{"formula": "Ac2O2(O2)", "sg": "C2/m, #12", "case": "temperature: 300", "xc": "HSE06", "component of the lattice thermal conductivity tensor along c at 300 K (DFT-HSE06, BTE) [W m-1 K-1]": 6.09}